[GGA-PBE] RuNiGe2 in Pmn21, (100) surface, 6.3 Å film: WF = 4.54 eV
[r2SCAN+D3(BJ)] Ag3O4 in P21/c, (010) surface, 9.2 Å film: WF = 6.22 eV
[r²SCAN] B2 LaZn, (110) facet, 13.3 Å film: WF = 3.08 eV
[GGA-PBE] NbO4Ti in I-4m2, (100) facet, 3.9 Å film: WF = 3.79 eV
[r²SCAN] tetragonal germanium arsenide, (100) facet, 9.3 Å film: WF = 5.01 eV
[LDA] rock-salt titanium nitride in Fm-3m, (110) facet, 5.9 Å film: WF = 3.68 eV [measured: TiN (Fm-3m): work function 4.5 eV (approximate value)]
[GGA-PBE] LiGa3 in Pm-3m, (111) surface, 9.3 Å film: WF = 3.98 eV
[GGA-PBEsol] Mo2Ta in Cmcm, (001) facet, 4.5 Å film: WF = 4.52 eV
[GGA-PBEsol] AlBP2 in C2/m, (100) facet, 5.9 Å film: WF = 4.86 eV
[WC] Ge3LaRh in I4mm, (100) facet, 4.4 Å film: WF = 4.14 eV
[GGA-PBEsol] Heusler MnCo2Si in Fm-3m, (110) surface, 3.9 Å film: WF = 4.73 eV
[LDA] IrSi2Ti in P21/m, (010) facet, 8.0 Å film: WF = 5.00 eV